DFT results

CuCoSi₂, thin film exposing the (010) face, about 12 Å thick (on the ordered crystal's own axes), with Pd for the outermost Cu
functional: DFT-PBE
work function: 4.2 eV

Mn₅CaS₆ (C2/m, no. 12), (100) face, 11.1 Å film
functional: DFT-PBE
remark: not the ground state
work function: 4.6 eV

NbTiO₄ (Cmmm, no. 65), (010) face, 13.4 Å film
functional: DFT (LDA)
work function: 4.6 eV

NiIBr (R3m), sheet, 4 layers
functional: DFT (LDA)
remark: doubtful
work function: 5.1 eV

WN (P63mc), (10-10) surface, 7.6 Å film
functional: DFT (LDA)
work function: 4.4 eV
measured: WN (phase not stated): work function = 5 eV (capacitor top electrode material)

Ti₂ZrN₃ (P3̄m1, no. 164), (101̄0) face, 8.0 Å film
functional: DFT-r2SCAN
work function: 4.0 eV

ZrSiC2 (P3m1), (11-20) surface, 5.0 Å film
functional: DFT (LDA)
work function: 3.8 eV

RuCuBaAs₂ (I4̄m2, no. 119), (100) face, 8.3 Å film
functional: DFT-PBE
work function: 3.5 eV